One impact of a neutral 15 eV He atom on clean (100)-oriented tungsten surface (incident along the normal, on a line that passes 0.19 Å from W 1.5 Å below the top and 0.21 Å from W 4.7 Å below the top, slab at 0 K) was studied in r²SCAN molecular dynamics (remark: one trajectory, not a mean), where its maximum depth reached by the incident He (zero at the highest slab atom, positive into the slab) equals 0.41 Å, its projectile–W d_min over the whole run equals 1.14 Å and its largest kinetic energy acquired by a recoiling W atom of the target equals 0.95 eV.